Calculated properties

With r²SCAN, we obtain for cubic cadmium palladium telluride Cd$_{16}$PdTe$_{16}$ in I-43m, #217 a formation energy from the elements of -0.52 eV atom⁻¹.